compound & case & functional & remark & result \\
\hline
hydroxylated m-HfO2(001) at a bridging OH coverage of 7.6 nm⁻² & O atom (in C5HF6O2; bonded to C, and to Hf of the surface) of reacted hexafluoroacetylacetone (enol) (split into C5HF6O2 (on Hf) and H (on O)), coverage 0.95 per nm² & r²SCAN on r²SCAN+rVV10 geometries & other products may be lower & ground-state Bader charge of O -1.23 e; Bader charge on core-ionised O, counting the hole's positive charge -0.73 e; Bader electron gain ΔN of the adsorbate in response to core ionization (overestimates the transferred charge) 0.13 \\
m-ZrO2 & La atom occupying a Zr lattice site next to a Si atom occupying a Zr lattice site (La_Zr–Si_Zr), charge -1, atom: O with 1 Si at 1.67 Å, 1 Zr at 2.15 Å and 1 La at 2.39 Å, 1.7 Å from the defect & r²SCAN & - & ground-state Bader charge of O -1.49 e; O Bader charge variation ΔQ with respect to the perfect lattice -0.19 e \\